compound  system  method  remark  total electron-impact ionization cross section at 100 eV [Å²]  total electron-impact ionization cross section at 200 eV [Å²]  total electron-impact ionization cross section at 500 eV [Å²]  total electron-impact ionization cross section at 1000 eV [Å²]
gaseous C2F3  name: trifluorovinyl radical  binary-encounter-Bethe (BEB) theory on G0W0 levels//ωB97X-D3(BJ)  not checked against measurements  6.76  6.13  4.01  2.55
gaseous ZrEtCl3  name: trichloro(ethyl)zirconium  binary-encounter-Bethe (BEB) theory on G0W0 levels//ωB97X-D3(BJ)  not checked against measurements  19.7  15.3  8.80  5.29
gaseous SiFClBrI  name: bromochlorofluoroiodosilane  binary-encounter-Bethe (BEB) theory on G0W0 levels//ωB97X-D3(BJ)  not checked against measurements  15.0  11.5  6.61  3.97
gaseous BiH3  name: bismuth trihydride  binary-encounter-Bethe (BEB) theory on G0W0 levels//ωB97X-D3(BJ)  not checked against measurements  5.72  4.07  2.19  1.28
gaseous PCl2(OiPr)  name: dichloro(isopropoxy)phosphine  binary-encounter-Bethe (BEB) theory on G0W0 levels//ωB97X-D3(BJ)  not checked against measurements  19.4  15.3  8.89  5.36
gaseous IrF3(NH2)  name: amidotrifluoroiridium  binary-encounter-Bethe (BEB) theory on G0W0 levels//ωB97X-D3(BJ)  not checked against measurements  11.6  10.2  6.55  4.12
gaseous [GaH3]2  name: gallium trihydride dimer  binary-encounter-Bethe (BEB) theory on G0W0 levels//ωB97X-D3(BJ)  not checked against measurements  8.43  6.95  4.48  2.91
gaseous BCl3(NH3)  name: amminetrichloroboron  binary-encounter-Bethe (BEB) theory on G0W0 levels//ωB97X-D3(BJ)  not checked against measurements  14.9  11.5  6.61  3.97